Simulation summary

Compound & Symmetry & System & Method & Remark & Ionization potential [eV] & measured \\
\hline
As1 In3 P2 (11$\bar{2}$0) surface & #156 & film thickness 6.4 Å & PBE+D3(BJ) & - & 5.00 & - \\
Al1 Ga1 Sb2 (11$\bar{2}$0) surface & #160 & film thickness 4.4 Å & PBE & - & 4.97 & - \\
InAlPAs & R3m & (11-20) surface, 6.2 Å film & revPBE & - & 5.19 & - \\
InS & - & sheet & RPBE & - & 6.35 & - \\
zinc-blende HgSe & F-43m & (110) surface, 11.1 Å film & TPSS & - & 5.34 & HgSe (F-43m): ionisation energy 5.8 eV (photoelectric threshold) \\
Al1 As1 Ga3 P3 (010) surface & #8 & film thickness 7.9 Å & PBEsol & - & 5.34 & - \\
Hf1 S3 Te1 Zr1 & #8 & free-standing 2D crystal, thickness of 2 layers & r2SCAN & doubtful & 5.18 & - \\
H6 Mg1 Sr2 (10$\bar{1}$0) surface & #164 & film thickness 14.1 Å & PBEsol & - & 2.78 & - \\
Al3 As1 P2 & - & (100) thin film, slab thickness ca. 8 Å, Miller indices {110} referred to the underlying cubic lattice & HSE06 & - & 6.16 & - \\
Pb3 Se2 Te1 (010) surface & #15 & film thickness 19.8 Å & HSE06 & - & 4.96 & - \\
Mo1 Te4 W1 & #12 & free-standing 2D crystal, thickness of 2 layers & HSE06@PBE & - & 4.77 & - \\
ilmenite-type sodium niobate (10$\bar{1}$1) surface & - & film thickness 4.5 Å & HSE06+D3(BJ) & - & 7.60 & - \\
In2AlP2Sb & Imm2 & (100) surface, 8.4 Å film & PBEsol & - & 4.95 & - \\
Al1 Cl4 Cr3 O4 & - & neutral vacant Cr site (Va$_{Cr}$) (6-fold site) in a sheet, 24-atom host supercell & PBEsol & doubtful & 6.11 & - \\
Al3PAs2 & P3m1 & (11-20) surface, 7.9 Å film & r2SCAN & - & 5.78 & - \\
Bi1 Sb3 Se1 Te5 & #8 & free-standing 2D crystal, thickness of 2 layers & LDA & - & 5.04 & - \\
aluminum nitride (AlN) & - & (110) thin film, thickness of about 11 Å, with substitution of the outermost Al by Ga & HSE06@PBE & - & 6.88 & - \\
Bi1 Cu1 O1 Se1 (100) surface & #129 & film thickness 4.0 Å & PBE & - & 3.92 & - \\
α-tin monoxide & #129 & free-standing 2D crystal, thickness of 2 layers & PBE+D3(BJ) & - & 4.54 & SnO (P4/nmm): ionisation energy 4.65 eV (film, p-type, measured in air, photoelectron spectroscopy in air) \\
Pb2 S3 Sn1 (001) surface & #71 & film thickness 12.4 Å & r2SCAN & - & 3.94 & - \\
monoclinic InGaO$_3$ (100) surface & - & film thickness 12.7 Å & PBE & - & 6.76 & - \\
α-cesium chloride (110) surface & #221 & film thickness 11.5 Å & PBEsol & - & 5.46 & CsCl (Pm-3m): ionisation energy 7.71 eV (photoelectric threshold) \\
Al4 Ga1 Sb5 (100) surface & #44 & film thickness 8.7 Å & SCAN & - & 5.00 & - \\
2H-tungsten ditelluride & #194 & free-standing 2D crystal, thickness 1 layer & B3LYP & - & 5.12 & - \\